Q: What does r2SCAN give for H as an interstitial at the interface of NiSi0.5Ge0.5(010) on Si0.5Ge0.5(001) (1.62×10¹⁴ per cm²) (remark: another sort of site lies lower; a nearly equal site gives another shift; the Fermi level reaches a band edge; an idealized interface; this method failed its lab check)?
A: The shift of the electron barrier (doped less clean) is 0.03 eV.

Task: estimate the HSE06 result for Sn in place of Si at the interface of Ti5Si3(10-11) on Si(001) (1.69×10¹⁴ per cm²) (remark: another sort of site lies lower; an idealized interface; the same calculation in r2SCAN failed its lab check).
Answer: shift of the electron barrier (doped less clean) -0.03 eV